Simulation summary

At the DFT (r2SCAN) level, Mg3Pd2Zn4 (space group C2/m) shows an elastic constant C44 of 35.9 GPa, an elastic constant C55 of 49.7 GPa, an elastic constant C66 of 38.7 GPa, an elastic constant C15 of 8.7 GPa, an elastic constant C25 of 11.7 GPa and an elastic constant C35 of 6.5 GPa.
At the r2SCAN+U level, Pb5MnSb2O11 (space group Cmcm) shows an average Bader charge of Pb of 1.34 e, an average Bader charge of Mn of 1.54 e, an average Bader charge of Sb of 3.01 e and an average Bader charge of O of -1.30 e.